Computed values

clean ruthenium (0001) surface, HfCl4 adsorbed on a full inhibitor layer of hexafluoroacetylacetone (enol) (bound by Hhfac → C5HO2F6* + ½ H2; 2.5 per nm²), surface cell area 1.57 nm² / transition-state theory on r2SCAN+rVV10 (remark: not checked against measurements; with estimated vibrations) / 150 °C rate constant for desorption as the intact molecule, as log10(k/s⁻¹): 12.8
gas-phase reaction Al(CH3)2I → Al(CH2)I + CH4 / transition-state theory on ωB97M-V//PBE0-D3(BJ) with Lindemann falloff (remark: this method missed its lab check on main-group rates) / lg(k/s⁻¹) at 300 °C in 100 Pa of N2: -18.1
gaseous Rh(Me-amd)(C2H4)⁻, doublet, anion of: (N,N'-dimethylacetamidinato)(ethylene)rhodium / ωB97X-D3(BJ) / zero-point energy correction: 4.955 eV
gaseous MoF5, partial pressure 10 Pa in 100 Pa of N2 / unimolecular rate theory on PBE0-D3(BJ) (remark: the same calculation in ωB97M-V missed its lab check on main-group rates; faster routes may be missing) / upper-limit log10 k_tot (k_tot in s⁻¹), single-step unimolecular dissociation, all channels, 100 °C: -37.6 / upper-limit log10 k_tot (k_tot in s⁻¹), single-step unimolecular dissociation, all channels, 200 °C: -25.1 / upper-limit log10 k_tot (k_tot in s⁻¹), single-step unimolecular dissociation, all channels, 300 °C: -17.8 / upper-limit log10 k_tot (k_tot in s⁻¹), single-step unimolecular dissociation, all channels, 400 °C: -12.7
SiO2 on a Si(110) substrate, Si dangling bond (backed by three Si, a centre of the Pb family) near the interface, 0.9 Å into the Si from interface 1, total charge 0, reaction: Si• + H2O → Si-OH + H / r2SCAN + transition-state theory with a kT/h prefactor (remark: one path at one site in one model; the bonds that change differ from those named; the released atom ends up bonded, not free; not checked against measurements) / log10(k_rev/s⁻¹) with zero-point energy correction at 125 °C: 2.0 / log10(k_rev/s⁻¹) with zero-point energy correction at 400 °C: 6.7
gas-phase dissociative ionization e⁻ + PH2(SiMe3) → PH(SiMe3) + H⁺ + 2 e⁻ / ωB97M-V//ωB97X-D3(BJ) (remark: not checked against measurements) / thermodynamic threshold energy at 0 K: 16.95 eV
isolated neutral Tc–Ta atom pair, lowest electronic state obtained, classical binary collision, repulsive part of the potential only, energy in the centre-of-mass frame / scalar-relativistic PBE0 (remark: not checked against measurements) / momentum-transfer cross section at 100 eV: 4.58 Å² / momentum-transfer cross section at 300 eV: 3.16 Å² / momentum-transfer cross section at 1000 eV: 1.90 Å² / momentum-transfer cross section at 3000 eV: 1.07 Å²
amorphous InGaZnO4 of low density (5.24 g/cm³), Ga atom (bonded to 4 O; 4.00 Å from the defect) at an O vacancy (charge 0; the missing O was bonded to 2 Ga and 2 Zn; nearest metals Ga at 1.5 Å, Ga at 1.6 Å, Zn at 2.5 Å, Zn at 3.3 Å and Zn at 3.6 Å) / DFT (r2SCAN) (remark: not checked against measurements; a learned potential made the glass; with the core hole its sign may differ) / initial-state contribution to the Ga 1s binding energy shift from the average over Ga atoms in the defect-free film: 0.00 eV / defect-induced initial-state shift in the Ga 1s binding energy of the same atom: -0.07 eV
bimolecular oxidative-addition reaction between RhCl(CO)2(g) and H2O(g) producing RhH(OH)Cl(CO)2(g) / ωB97X-D3(BJ) / molar activation entropy from infinitely separated reactants along the singlet reaction path at 1 bar and 298 K: -154.0 J/(mol K) / zero-point energy correction to the activation enthalpy from separated reactants (singlet pathway): -0.4 kJ/mol
4H-SiC [P63mc], Na on Si's site, 4H polytype, quasi-cubic (k) Si site, neutral, 3 unpaired electrons, 1e20 defects/cm³ / r2SCAN + T-matrix and Boltzmann transport (remark: this method missed its lab check; leaves out scattering by the defect's spin or reorientation; the change in the bonds probably reaches beyond the atoms calculated) / average rate of phonon scattering by defects at 2 THz: 0.73 ns⁻¹ / average rate of phonon scattering by defects at 3 THz: 4.7 ns⁻¹ / average rate of phonon scattering by defects at 4 THz: 30 ns⁻¹ / average rate of phonon scattering by defects at 6 THz: 220 ns⁻¹ / average rate of phonon scattering by defects at 8 THz: 120 ns⁻¹ / average rate of phonon scattering by defects at 12 THz: 110 ns⁻¹
methylated a-SiO2 slab modeling SiOCH, bearing 2.8 Si-CH3 groups and 1.4 OH groups per nm², reaction OH* + nPrCOOH → C4H7O2* + H2O (nPrCOOH = butanoic acid), surface cell area 1.45 nm² / rev-vdW-DF2//r2SCAN+rVV10 (remark: not checked against measurements; one patch of a glass that a learned potential made; the slab may have a lower form) / E(adsorbed products) − E(separated reactants): -0.37 eV / energy of the separated products relative to the separated reactants: 0.00 eV / E_des of the gaseous product: 0.37 eV
gas-phase oxidative addition Rh(EtCp)(CO) + NH3 → RhH(EtCp)(NH2)(CO) / ωB97X-D3(BJ) / molar activation entropy from infinitely separated reactants along the singlet reaction path at 1 bar and 298 K: -159.4 J/(mol K) / zero-point energy correction to the activation enthalpy from separated reactants (singlet pathway): 0.8 kJ/mol
SiH2Cl2/Rh(211) adsorption system / r2SCAN+rVV10//rev-vdW-DF2 (remark: the same calculation in rev-vdW-DF2 missed its lab check; the slab's lower magnetic state isn't used) / E_ads (negative if bound): -1.10 eV / energy of formation from HCl(g), SiH4(g) and H2(g): -2.77 eV
acac ligand loss from Al(C2H5)2(acac)* to give Al(C2H5)2* and acac* on Al3Sc(111) with Al/Sc termination, acac: acetylacetonate / harmonic transition-state theory on RPBE//rev-vdW-DF2 (remark: DFT didn't follow the whole path; the reactant is unbound in this method, so this means little) / log10 k_fwd (s⁻¹) at 200 °C: 9.0 / log10 k_fwd (s⁻¹) at 300 °C: 9.7 / log10 k_fwd (s⁻¹) at 400 °C: 10.3
WC [P-6m2], free-standing 0.46 nm diameter [10-10] nanowire, 8 atoms per repeat, as W4C4 / DFT (r2SCAN) (remark: partly reconstructed from the ideal cut) / smearing-broadened DOS(EF) for an in-gap Fermi level: 0.000 states/(eV atom)
a free-standing (011) film of 5 cation layers cut from polar orthorhombic (Pmn21) HfO2, indexed on a 3.4 × 5.1 × 3.8 Å cell, with 1 × (OH⁻ added on the positive face and H⁺ added on the negative face) per 43 Å² cell, faces named by its polarization as cut / one-shot HSE06 on r2SCAN+rVV10 orbitals and geometries (remark: not checked against measurements; the film left that phase as it relaxed, and what it became depends on the search; rough, as the bare film leaves this phase) / total-energy change per pair of compensating surface charges, relative to the bare film, with H2O consumed (negative if favored): 0.508 eV